DFT results

At the AM05 level, Ba$_3$HfTiO$_7$ in I4mm shows a theoretical bandgap energy of 1.92 eV.

At the HSE03 level, AgCrHfS4 in P2/m (-0.8% uniaxial strain along [100]) shows a theoretical bandgap energy of 0.93 eV.

According to r2SCAN, Sn$_2$Ge$_3$SiN$_8$ in Cm (uniaxial strain ε = +1.2% along [001]) has a theoretical bandgap energy of 1.46 eV.

According to PBEsol, VSn$_3$S$_8$ in P2/m (uniaxial strain ε = -1.6% along [010]) has a theoretical bandgap energy of 0.00 eV.

At the HSE06@PBE level, Ca$_2$BiNbO$_6$ in Amm2 shows a theoretical bandgap energy of 4.34 eV.

According to PBE, In$_2$GaAlP$_2$As$_2$ in Pm (biaxial ε$_∥$ = +1.2%, (010) plane) has a theoretical bandgap energy of 0.28 eV.

According to AM05, BAl$_3$N$_4$ in P3m1 has a theoretical bandgap energy of 4.14 eV.

At the r2SCAN level, Pt3PdGeSi3 in Pm (-3% biaxial strain in the (010) plane) shows a theoretical bandgap energy of 0.00 eV.

According to PBE, HgZnTe$_2$ in P-4m2 (remark: doubtful: the gap is so narrow that the bands may be crossed or inverted) has a theoretical bandgap energy of 0.04 eV.

At the GW (G0W0 from PBEsol) level, YScNb$_2$O$_8$ in P1 (uniaxial strain ε = -0.5% along [010]) shows a theoretical bandgap energy of 4.26 eV.

According to r2SCAN, tin ditelluride in Fd-3m (biaxial ε$_∥$ = -3%, (001) plane) has a theoretical bandgap energy of 0.00 eV.

According to PBE0@PBE, WMoS$_3$Se in P3m1 (biaxial ε$_∥$ = -1%, (0001) plane) has a theoretical bandgap energy of 1.89 eV.